Calculated properties

## Al2 Co4 Ir1 Ni1 in Cmmm
DFT (PBEsol) results
formation energy from the elements: -0.26 eV per atom

## Mg9Te2SeC9 in P-62m
DFT (PBEsol) results
formation energy from the elements: 0.10 eV per atom

## Al2 B1 In3 Sb6 in P3m1
optPBE-vdW results
cell volume per atom: 31.7 Å3/atom

## As2 Pt4 Sb2 Zr3 in I4̄2m
DFT (PBEsol) results
effective mass of electrons: 0.27 m₀

## Ag1 In2 Li1 Se4 in I4̄, (100) in-plane biaxial strain of +2%
HSE06 hybrid DFT results
c: 12.02 Å
crystallographic density D_x: 4.953 g/cm³
average nearest-neighbor distance: 2.603 Å
shortest In–neighbor distance in the first coordination shell: 2.605 Å
maximum distance from In to its first-shell neighbors: 2.611 Å
strain perpendicular to the (100) plane: -2.645 %

## Se1 Te1 Tl1 Y1 in P6̄m2
DFT (PBEsol) results
K_0: 40 GPa

## Np1 Te2 in P4/nmm
r2SCAN meta-GGA results
formation energy from the elements: -1.21 eV per atom

## Al2 In1 in P3̄m1, (0001) in-plane biaxial strain of -1%
r2SCAN meta-GGA results
lowest q = 0 optical phonon frequency ν_opt (minus sign if imaginary): 45.16 1/cm

## Au3 V1 in Pm3̄m
vdW-DF-C09 results
remark: doubtful
VRH shear modulus G: 30.44 GPa
aggregate Young's modulus Y (VRH): 85.85 GPa
ν_VRH: 0.410
polycrystalline P-wave velocity: 3.561 km/s
shear sound speed (polycrystalline): 1.390 km/s
Θ_D (elastic): 182.8 K

## Ge1 O4 Sn1 in Cmmm, (100) in-plane biaxial strain of +1.2%
r2SCAN meta-GGA results
theoretical minimum direct band gap: 1.561 eV

## Al1 Co1 Ni1 Ta1 in F4̄3m
BLYP results
formation energy from the elements: -0.45 eV per atom

## CuIn3Sb2Te2 in P-4m2
DFT (PBEsol) results
cell volume per atom: 32.1 Å3/atom